First-principles data

## Lu2ZrO5 [Cmcm], (110) facet, d_slab = 7.6 Å
r²SCAN results
surface formation energy: 0.94 J/m^2

## Al2PN [Cm], (010) facet, d_slab = 5.2 Å
PBEsol+D3 results
remark: doubtful: it includes the strain energy of another functional's geometry
surface formation energy: 1.60 J/m^2

## Hf6FeNi [I4/mmm], (100) facet, d_slab = 8.9 Å
r²SCAN results
surface formation energy: 1.79 J/m^2

## ordered W1.5Mo0.5Cr [P4/mmm], (110) facet, d_slab = 6.5 Å
BLYP results
remark: doubtful: it includes the strain energy of another functional's geometry
surface formation energy: 2.50 J/m^2

## BaPdP [P-6m2], (11-20) facet, d_slab = 8.3 Å
optPBE-vdW results
remark: doubtful: it includes the strain energy of another functional's geometry
surface formation energy: 0.89 J/m^2

## Ta2Al [I4/mcm], (101) surface, 17.8 Å film
HSE results
remark: doubtful: it includes the strain energy of another functional's geometry
surface formation energy: 2.58 J/m^2

## SrZrPdTe3 [P21/m], (010) facet, d_slab = 8.2 Å
PET-OMAD-S+D3(BJ) (machine-learned potential) results
surface formation energy: 1.08 J/m^2

## Ti2Co [I4/mmm], (001) surface, 9.5 Å film
GGA-PBEsol results
surface formation energy: 2.34 J/m^2

## HfCu4Zn4 [I4/mmm], (100) facet, d_slab = 8.4 Å
rev-vdW-DF2 results
remark: doubtful: it includes the strain energy of another functional's geometry
surface formation energy: 1.57 J/m^2

## InGaAlP3 [Cmc21], (110) facet, d_slab = 3.9 Å
SevenNet-l3i5 (machine-learned potential) results
surface formation energy: 0.55 J/m^2

## CoNi2Al4 [R-3m], (0001) facet, d_slab = 6.5 Å
vdW-DF-cx results
remark: doubtful: it includes the strain energy of another functional's geometry
surface formation energy: 2.03 J/m^2

## CoPt3 [I4/mmm], (100) facet, d_slab = 5.7 Å
GGA-PBEsol results
surface formation energy: 2.38 J/m^2

## InGa4NAs4 [Cm], (010) surface, 3.9 Å film
r²SCAN results
surface formation energy: 0.42 J/m^2

## Cs3H2F [I4/mmm], (110) surface, 12.2 Å film
GGA-PBEsol results
surface formation energy: 0.10 J/m^2

## UPt [Cmcm], (001) facet, d_slab = 9.9 Å
GGA-PBEsol results
surface formation energy: 1.69 J/m^2

## SrMgAg [Pnma], (100) facet, d_slab = 7.7 Å
vdW-DF-cx results
surface formation energy: 0.99 J/m^2

## Ca2AuGa [Fm-3m], (110) facet, d_slab = 10.2 Å
LDA results
remark: doubtful: it includes the strain energy of another functional's geometry
surface formation energy: 0.81 J/m^2

## Ir2Ni [I4/mmm], (110) surface, 9.5 Å film
vdW-DF-cx results
surface formation energy: 3.47 J/m^2

## CoPd [R-3m], (0001) surface, 8.4 Å film
LDA results
remark: doubtful: it includes the strain energy of another functional's geometry
surface formation energy: 1.73 J/m^2

## Ru3Ir [Imm2], (100) facet, d_slab = 6.8 Å
PET-OMAD-S (machine-learned potential) results
surface formation energy: 3.63 J/m^2

## LaYNi4Sn2 [P-6m2], (11-20) facet, d_slab = 8.7 Å
GGA-PBEsol results
surface formation energy: 1.38 J/m^2

## ordered Cd0.6Zn0.4S0.6Te0.4 [Cm], (010) facet, d_slab = 6.3 Å
PET-OMat-S (machine-learned potential) results
surface formation energy: 0.27 J/m^2

## Rb2TiBr4I2 [C2/m], (010) facet, d_slab = 15.0 Å
HSE results
surface formation energy: 0.05 J/m^2

## Ba2SnTe3 [C2/c], (001) facet, d_slab = 18.1 Å
HSE results
surface formation energy: 0.27 J/m^2